Computed values

rev-vdW-DF2 gives Mo(CH3NCH2)(N(CH3)2) on Mo(321) a nearest-neighbour distance from adsorbate Mo to surface Mo of 2.48 Å, a d(C_ads–Mo_surf), shortest of 2.34 Å, a d(N_ads–Mo_surf), shortest of 2.12 Å, a molybdenum–carbon bond length in the adsorbate of 2.37 Å, a maximum C-N bond length within the adsorbate of 1.48 Å and a molybdenum–nitrogen bond length in the adsorbate of 2.13 Å.
rev-vdW-DF2 gives CH3C(O)NCH adsorbed on Rh(111) (remark: some starts fell apart, so it may be short-lived) a d(C_ads–Rh_surf), shortest of 1.98 Å, a d(N_ads–Rh_surf), shortest of 2.09 Å, a d(O_ads–Rh_surf), shortest of 2.16 Å, a maximum C-H bond length within the adsorbate of 1.10 Å, a carbon–nitrogen bond length in the adsorbate of 1.38 Å and a C-C bond length of the adsorbed species of 1.49 Å.
PBE0-D3(BJ) predicts that the gas-phase reaction PbF2 → PbF + F has a d_reactant(Pb-F), leaving ligand of 2.036 Å, a total Mayer-Wiberg bond order to the leaving ligand of 0.66, a relaxed force constant (1/compliance constant) of the scissile bond of 289 N/m, a q_Bader(LG), reactant (LG = leaving group) of -0.72 e and a ΔE_elec for dissociation into unrelaxed fragments of 479 kJ mol⁻¹.
r²SCAN+rVV10//rev-vdW-DF2 gives the reaction cyclo[CCCH(O)CHCH]* + O* → cyclo[CCCCH(O)CH]* + OH* on Ru(10-15) (remark: the same calculation in rev-vdW-DF2 missed its lab check) an E_act vs. separately adsorbed reactants of 1.93 eV.
r²SCAN gives B on Si's site next to interstitial C in 4H-SiC in P63mc (4H polytype, charge 0, Cs symmetry, atom: the defect's B, with 3 C as neighbours) a largest wavenumber from the one-atom partial Hessian (rest of the lattice frozen) of 1064 cm^-1, a single-atom vibrational frequency along the axis of intermediate stiffness with all other atoms frozen of 822 cm^-1 and an Einstein wavenumber along the softest principal axis (all other atoms fixed) of 600 cm^-1.
PBE0-D3(BJ) gives the gas-phase reaction Al(N(CH3)2)3 → AlH(N(CH3)2)2 + CH3NCH2 a magnitude of the imaginary vibrational wavenumber at the saddle point of 493 cm^-1, a breaking C-H bond distance at the TS of 1.822 Å, a breaking Al-N bond distance at the TS of 1.998 Å and a TS Al···H distance (bond formation) of 1.71 Å.
scalar-relativistic ωB97M-V gives a two-atom system of uncharged Si and Mo in free space (lowest-lying state found, central collision (b = 0), energy in the centre-of-mass frame) (remark: not checked against measurements) a distance of closest approach r0 at E = 1000 eV of 0.520 Å and a distance of closest approach r0 at E = 3000 eV of 0.3488 Å.
HSE06 predicts that an Al-on-Zn substitution (Al_Zn) in inverse spinel SnZn2O4 in P4_122, tetragonal (4a site, CN = 6 (O), d_avg = 2.13 Å) (remark: a further charge may be stable; this method missed its lab check) has a most positive stable charge of 1 e and a lowest stable net charge of 0.00 e.
r²SCAN on r²SCAN+rVV10 geometries predicts that a Si atom (in C3H9Si; bonded to 3 C, and to Si of the surface) of the adsorbed product of the step SiMe3(NMe2) → SiMe3* + NMe2* on unpassivated silicon (100) in the p(2×2) tilted-dimer structure (surface coverage 0.85 nm⁻²) (remark: the product may have lower forms) has a ground-state Bader charge of Si of 2.28 e, a net Bader charge of the core-ionized silicon atom, core-hole charge included of 1.00 e and a Bader electrons gained by the adsorbate upon core-hole creation (overestimates the charge transfer) of 0.96.
r²SCAN ΔSCF on r²SCAN+rVV10 geometries predicts that an F atom (bonded to Al of the surface; accepting an H bond from N) of reacted XeF2 (split into Xe (with no bond to the surface), F (with no bond to the surface) and F (on Al)) on (3NH2 + NH3)/AlN(0001) with one adsorbate on each top-layer Al (surface coverage 1.00 nm⁻²) (remark: not checked against measurements; the slab has an unscreened polarization field; other products may be lower) has a ΔBE(F 1s) vs. F bonded to Xe in XeF2(g) of -2.54 eV, a ΔBE_initial(F 1s) vs. F bonded to Xe in XeF2(g) of -1.89 eV and a final-state component ΔE_final of the F 1s shift from F bonded to Xe in XeF2 gas of -0.65 eV.
HSE06-D3(BJ)//r²SCAN+rVV10 predicts that the reaction O-H* + InCl3 → O-InCl2* + HCl (first ligand exchange) on hydroxylated β-Ga2O3(010), with 5.8 terminal OH and 5.8 bridging OH per nm² (1.37 nm² cell) (remark: not checked against measurements) has a precursor-state adsorption energy before reaction (negative = bound) of -2.20 eV, an energy of reaction between isolated reactants and isolated products of 0.08 eV and a reaction energy at the most stable site found, from separated reactants to separated products of -1.56 eV.
RPBE predicts that B2 ReTi (remark: not checked against measurements) has a specific Sharvin conductance, (001) plane of 1.19 ×10¹⁵ S/m², a specific Sharvin conductance, (110) plane of 1.16 ×10¹⁵ S/m², a specific Sharvin conductance, (111) plane of 1.16 ×10¹⁵ S/m² and an orientation-averaged ballistic conductance per unit area of 1.17 ×10¹⁵ S/m².